SrMgNiGa (R3m), neutral Ni-on-Mg antisite, 32-atom cell
functional: WC
D(E) averaged from about 0.4 eV below to about 0.4 eV above EF: 0.662 states/eV per atom

Zn6AuNi (P4/mmm), neutral oxygen in an interstitial position (O_i), 32-atom simulation cell
functional: r2SCAN
D(E) averaged from about 0.4 eV below to about 0.4 eV above EF: 0.273 states/eV per atom

ZnPt2LaSi (P4/nmm), zinc-site aluminum (Al_Zn), Al doping level: 12.5%
functional: optB88-vdW
D(E) averaged from about 0.4 eV below to about 0.4 eV above EF: 0.675 states/eV per atom

Co6NbTi5 (Immm)
functional: r2SCAN+rVV10
D(E) averaged from about 0.4 eV below to about 0.4 eV above EF: 0.809 states/eV per atom

4H(b)-TaSe2, tantalum-site scandium (Sc_Ta) (site 1 of 2), substituted fraction x = 1/16
functional: HISS
remark: doubtful: the cells may differ in a second way, such as a distortion that only some of them made, so their differences needn't come from the stated change
D(E) averaged from about 0.4 eV below to about 0.4 eV above EF: 0.360 states/eV per atom

C14 Mn2Nb, neutral manganese vacancy (V_Mn) (site 1 of 2), 36-atom simulation cell
functional: PBEsol
D(E) averaged from about 0.4 eV below to about 0.4 eV above EF: 1.394 states/eV per atom

CaLa2SbN (P4/mmm)
functional: HSE06
D(E) averaged from about 0.4 eV below to about 0.4 eV above EF: 0.524 states/eV per atom

CuPt3Ni2Co4 (Cm)
functional: HSE06
D(E) averaged from about 0.4 eV below to about 0.4 eV above EF: 0.270 states/eV per atom
spin polarisation of the electronic states near the Fermi level: -16.62 %
maximum local spin moment: 2.256 μ_B

Sn4AgRu (Fmmm), neutral silver-on-ruthenium antisite defect (Ag_Ru), 24-atom simulation cell
functional: vdW-DF2
D(E) averaged from about 0.4 eV below to about 0.4 eV above EF: 0.374 states/eV per atom

Mo2TaB2 (P4/mbm), boron-site carbon (C_B), substituted fraction x = 1/12
functional: PBEsol
D(E) averaged from about 0.4 eV below to about 0.4 eV above EF: 0.479 states/eV per atom

PtRhRuNb (Pmmm)
functional: v2-sregTM
D(E) averaged from about 0.4 eV below to about 0.4 eV above EF: 0.598 states/eV per atom

CrMo2NbC2 (P3m1), niobium-site zirconium (Zr_Nb), substituted fraction x = 1/4
functional: PBEsol
remark: doubtful: the average over energy may be far from the value at the Fermi level itself, and can even change the other way
D(E) averaged from about 0.4 eV below to about 0.4 eV above EF: 0.582 states/eV per atom

Al2Cu2Co (R3m)
functional: PBEsol
D(E) averaged from about 0.4 eV below to about 0.4 eV above EF: 0.635 states/eV per atom
spin polarisation of the electronic states near the Fermi level: -28.63 %
maximum local spin moment: 0.910 μ_B

Fe5Si3 (P63/mcm)
functional: HSE06
D(E) averaged from about 0.4 eV below to about 0.4 eV above EF: 0.261 states/eV per atom
spin polarisation of the electronic states near the Fermi level: -24.68 %
maximum local spin moment: 2.639 μ_B
observed: ordered moment 1.05 μB (Mn5Si3 type, for Fe, one of two inequivalent Fe sites)

HfScN2 (P63/mmc), neutral scandium-on-hafnium antisite defect (Sc_Hf), 32-atom simulation cell
functional: vdW-DF
D(E) averaged from about 0.4 eV below to about 0.4 eV above EF: 0.266 states/eV per atom

Sn2Rh2YMg (C2/m)
functional: PBEsol
D(E) averaged from about 0.4 eV below to about 0.4 eV above EF: 0.496 states/eV per atom

Ta5TiC3 (R3), neutral oxygen in an interstitial position (O_i), 36-atom simulation cell
functional: r2SCAN
D(E) averaged from about 0.4 eV below to about 0.4 eV above EF: 0.348 states/eV per atom

V2MoMn (P4/mmm)
functional: HSE06
D(E) averaged from about 0.4 eV below to about 0.4 eV above EF: 0.459 states/eV per atom

A15 Mo3Si (Pm-3n), silicon-site nickel (Ni_Si), substituted fraction x = 1/8
functional: r2SCAN
D(E) averaged from about 0.4 eV below to about 0.4 eV above EF: 0.470 states/eV per atom

Ni2PuSi2 (I4/mmm), plutonium-site zirconium (Zr_Pu), substituted fraction x = 1/8
functional: PBEsol
D(E) averaged from about 0.4 eV below to about 0.4 eV above EF: 1.568 states/eV per atom
spin polarisation of the electronic states near the Fermi level: 6.51 %
total spin magnetic moment of the cell: 5.8 μ_B
maximum local spin moment: 4.681 μ_B

Y2AuCuSi2 (P-6m2), neutral Au vacancy, 24-atom cell
functional: LDA
D(E) averaged from about 0.4 eV below to about 0.4 eV above EF: 0.483 states/eV per atom

AuCuLaGe2 (I-4m2), neutral gold-on-lanthanum antisite defect (Au_La), 25-atom simulation cell
functional: r2SCAN+SOC
D(E) averaged from about 0.4 eV below to about 0.4 eV above EF: 0.313 states/eV per atom

NiAs-type AlAs (P63/mmc), aluminum-site tin (Sn_Al), substituted fraction x = 1/18
functional: HSE06
D(E) averaged from about 0.4 eV below to about 0.4 eV above EF: 0.124 states/eV per atom

Cu2Ta3 (I4/mmm)
functional: r2SCAN
D(E) averaged from about 0.4 eV below to about 0.4 eV above EF: 0.520 states/eV per atom

YMn2Si2 (I4/mmm), Mo substituting for Mn, 1 in 10
functional: PBEsol
D(E) averaged from about 0.4 eV below to about 0.4 eV above EF: 0.600 states/eV per atom
spin polarisation of the electronic states near the Fermi level: -1.08 %
total spin magnetic moment of the cell: 15.26 μ_B
maximum local spin moment: 1.792 μ_B

fcc Cu, substitutional molybdenum (Mo_Cu), substituted fraction x = 1/27
functional: LDA
D(E) averaged from about 0.4 eV below to about 0.4 eV above EF: 0.502 states/eV per atom
maximum local spin moment: 0.002 μ_B

GaCuPd4As (P4/mmm), neutral palladium-on-gallium antisite defect (Pd_Ga), 28-atom simulation cell
functional: EV93
D(E) averaged from about 0.4 eV below to about 0.4 eV above EF: 0.360 states/eV per atom

A15 AuTi3, titanium-site iron (Fe_Ti), substituted fraction x = 1/24
functional: r2SCAN
remark: doubtful: the cells may be in different spin or electronic states, so their differences needn't come from the stated change
D(E) averaged from about 0.4 eV below to about 0.4 eV above EF: 0.845 states/eV per atom

Zr5Sb3 (P63/mcm), neutral antimony-on-zirconium antisite defect (Sb_Zr) (5-fold site), 48-atom simulation cell
functional: PBEsol
D(E) averaged from about 0.4 eV below to about 0.4 eV above EF: 0.719 states/eV per atom

YCa2SrSe4 (P2/m), neutral native strontium interstitial (Sr_i), 32-atom simulation cell
functional: HSE06
D(E) averaged from about 0.4 eV below to about 0.4 eV above EF: 0.280 states/eV per atom

IrNbRu3Cu3 (P3m1)
functional: OFR2
D(E) averaged from about 0.4 eV below to about 0.4 eV above EF: 0.768 states/eV per atom

CdCu2Yb5 (I4/mcm), neutral ytterbium vacancy (V_Yb) (14-fold site), 32-atom simulation cell
functional: HSE06
remark: doubtful
D(E) averaged from about 0.4 eV below to about 0.4 eV above EF: 0.495 states/eV per atom